First-principles data

crystal & space group & case & method & remark & result \\
\hline
Ti$_7$Ni$_6$(10$\bar{1}$1) & R$\bar{3}$m & 12.3 Å thick & SevenNet-l3i5 (machine-learned potential) & - & surface energy γ 1.6 J/m² \\
WNi$_4$ & I4/m & - & LDA & - & DOS near E$_F$ (about ±0.2 eV) 0.927 states/eV per atom \\
CaPdGe2 & Cmcm & - & PBEsol & - & cell volume per atom 19 Å^3/atom \\
Ta$_5$V$_2$C$_7$ & R$\bar{3}$m & W$_\text{Ta}$ center (site 3 of 3), 6.67% W substitution & r²SCAN & - & unit cell dimension a 3.107 Å; unit cell dimension c 52.74 Å; average of the 6 shortest interatomic distances from the doping site 2.185 Å; ΔV/V (per-atom volumes) -0.365 % \\
ordered AuBr$_{0.5}$I$_{0.5}$ & P4$_2$cm & 2D form, 2 ML & TASK & - & harmonic mean of the directional hole effective masses 0.469 m_0 \\
KCaBiI$_6$(11$\bar{2}$0) & P312 & 3.9 Å thick & HSE12s & - & calculated band-gap energy 2.8 eV \\
Cr$_2$Mn & - & film with its surfaces parallel to the (0001) planes, ~12 Å thick ({111} of the parent cubic lattice), outermost Cr replaced by W & r²SCAN & doubtful & magnetic moment 0.3 μB per atom \\
Ba$_2$AuZn$_3$ & Fmmm & Cd$_\text{Au}$ center, 1 of 4 replaced & vdW-DF2 & - & DOS near E$_F$ (about ±0.4 eV) 0.755 states/eV per atom \\
Ti$_2$AlN & R3m & - & r²SCAN & - & DOS near E$_F$ (about ±0.4 eV) 0.429 states/eV per atom \\
Sb$_6$Se$_2$Te$_7$ & P1 & Sn$_\text{Sb}$ center (site 6 of 6), 1 of 12 replaced & HSE06+D3(BJ) & - & substitution energy -0.3 eV \\
TiSn$_3$S$_7$Se & R3m & Cl$_\text{S}$ center (site 3 of 3), 1 of 14 replaced & HSE06 & - & calculated largest eigenvalue gap in the neighborhood of the Fermi level 1.157 eV; calculated HOMO-LUMO gap 0.000 eV \\
Mg2Zn4In3GaO12 & Pm & - & PBEsol & - & cell volume per atom 12 Å^3/atom \\
BaOsF$_6$(11$\bar{2}$0) & R$\bar{3}$ & 3.7 Å thick & HSE06 & - & calculated band-gap energy 2.4 eV \\
Ca$_3$CrN$_3$ & Cmcm & - & LDA & - & DOS near E$_F$ (about ±0.4 eV) 0.425 states/eV per atom; degree of spin polarisation around E$_F$ 27.28 % \\
La$_4$YSn$_3$(101) & I4/mcm & 5.6 Å thick & PBEsol & - & work function 3.0 eV \\
Ba$_2$CuGa$_3$Ge$_4$ & P$\bar{4}$m2 & Ge$_\text{Ga}^{0}$ center (5-fold site), 30-atom supercell & HSE06 & - & DOS near E$_F$ (about ±0.4 eV) 0.262 states/eV per atom \\
ScHf2Pt9 & P4/mmm & Zr substituting for Hf, 1 in 8 & PBEsol & - & substitution energy 0.1 eV \\
LuPdAl(10$\bar{1}$0) & P$\bar{6}$2m & 12.4 Å thick & r2SCAN+rVV10 & doubtful & DOS near E$_F$ (about ±0.2 eV) 0.662 states/eV per atom \\
FeNiZn$_2$(110) & P4/mmm & 7.4 Å thick & PBEsol & - & DOS near E$_F$ (about ±0.2 eV) 0.588 states/eV per atom; degree of spin polarisation around E$_F$ -32.73 %; largest single-site spin moment (m$_{max}$) 2.508 μB \\
HfSi$_2$C$_3$ & P3m1 & B$_\text{Si}$ center (site 3 of 4), 1 of 16 replaced & HSE06 & - & calculated largest eigenvalue gap in the neighborhood of the Fermi level 1.258 eV; calculated HOMO-LUMO gap 0.000 eV \\
SrHfB2C2 (11-20) surface & P-3m1 & 4.4 Å film & PET-MAD-S 1.6 (machine-learned potential) & - & surface energy γ 1.2 J/m² \\
aluminum chloride & - & two-dimensional crystal & r2SCAN+rVV10 & - & IP 8.3 eV \\
tetragonal SiS$_2$ & I$\bar{4}$2d & Se$_\text{Si}$ center, 1 of 8 replaced & HSE03 & doubtful & calculated largest eigenvalue gap in the neighborhood of the Fermi level 1.213 eV \\
Ba$_5$Ga$_2$Al$_3$Sn & P$\bar{6}$m2 & - & PET-MAD-S 1.6 (machine-learned potential) & - & modulus of rigidity (Hill average) 23.12 GPa; Hill-averaged Young's modulus 56.61 GPa; elastic stiffness coefficient c$_{11}$ 64.33 GPa; elastic stiffness coefficient c$_{12}$ 16.72 GPa; elastic stiffness coefficient c$_{13}$ 19.20 GPa; elastic stiffness coefficient c$_{33}$ 69.40 GPa \\